[PBEsol] rhombohedral scandium indium nitride Sc6InN7 (No. 166), -1.5% biaxial strain in the (0001) plane: out-of-plane strain normal to (0001) = 0.734 %
[LDA] trigonal ordered CuS0.5Se0.5 (No. 156), -0.75% biaxial strain in the (0001) plane: out-of-plane strain normal to (0001) = 0.419 %
[PBEsol] trigonal Ga3P2As (No. 156), +1.6% biaxial strain in the (0001) plane: out-of-plane strain normal to (0001) = -0.713 %
[PBE+D3(BJ)] Bi2SbTe3 (P3m1), -1% biaxial strain in the (0001) plane: out-of-plane strain normal to (0001) = 1.122 %
[PBE+D3(BJ)] trigonal HfSeS (No. 164), -1.5% biaxial strain in the (0001) plane: out-of-plane strain normal to (0001) = 0.589 %
[PBE] trigonal cadmium mercury zinc sulfide CdHgZnS3 (No. 156), +1% biaxial strain in the (0001) plane: out-of-plane strain normal to (0001) = -0.740 %
[PBEsol] rhombohedral ordered Hg0.875Zn0.125Se0.375Te0.625 (No. 160), +1.5% biaxial strain in the (0001) plane: out-of-plane strain normal to (0001) = -1.199 %
[PBEsol] rhombohedral hafnium tantalum niobium carbide Hf2Ta2NbC5 (No. 166), +1% biaxial strain in the (0001) plane: out-of-plane strain normal to (0001) = -0.642 %
[PBE] hexagonal tantalum tungsten nitride TaW2N3 (No. 187), +2% biaxial strain in the (0001) plane: out-of-plane strain normal to (0001) = -1.317 %
[PBEsol] trigonal lanthanum lutetium oxide LaLuO3 (No. 156), -1.6% biaxial strain in the (0001) plane: out-of-plane strain normal to (0001) = 1.837 %
[PBEsol] GaAlNAs (P3m1), +0.8% biaxial strain in the (0001) plane: out-of-plane strain normal to (0001) = -0.458 %
[r²SCAN] beta-quartz SiO2, -0.8% biaxial strain in the (0001) plane: out-of-plane strain normal to (0001) = 0.945 %
[PBE+D3(BJ)] 1T-HfS2 (No. 164), +0.8% biaxial strain in the (0001) plane: out-of-plane strain normal to (0001) = -0.314 %
[PBEsol] wurtzite CdTe (P63mc), +0.8% biaxial strain in the (0001) plane: out-of-plane strain normal to (0001) = -0.618 %
[PBE] rhombohedral ordered Hf0.4Ti0.6C (No. 166), +1% biaxial strain in the (0001) plane: out-of-plane strain normal to (0001) = -0.566 %
[PBE+D3(BJ)] TiSnS3Se (P3m1), +2.4% biaxial strain in the (0001) plane: out-of-plane strain normal to (0001) = -1.792 %
[PBE] hexagonal CoPtCu6 intermetallic (No. 187), +1.5% biaxial strain in the (0001) plane: out-of-plane strain normal to (0001) = -1.121 %
[PBE+D3(BJ)] trigonal InSbNP (No. 156), -1% biaxial strain in the (0001) plane: out-of-plane strain normal to (0001) = 0.355 %
[LDA] Ga3AlN4 (P3m1), +0.5% biaxial strain in the (0001) plane: out-of-plane strain normal to (0001) = -0.245 %
[r²SCAN] La2In (P63/mmc), +1% biaxial strain in the (0001) plane: out-of-plane strain normal to (0001) = -0.604 %
[PBEsol] hexagonal zinc indium oxide Zn2In2O5 (No. 194), +1% biaxial strain in the (0001) plane: out-of-plane strain normal to (0001) = -0.853 %
[PBEsol] rhombohedral ordered Mg0.5Zn0.5O (No. 160), +0.8% biaxial strain in the (0001) plane: out-of-plane strain normal to (0001) = -0.598 %
[rev-vdW-DF2] hexagonal tungsten tantalum telluride WTaTe4 (No. 187), -1.5% biaxial strain in the (0001) plane: out-of-plane strain normal to (0001) = 0.814 %
[PBEsol] hexagonal vanadium nitride VN (No. 194), -0.5% biaxial strain in the (0001) plane: out-of-plane strain normal to (0001) = 0.237 %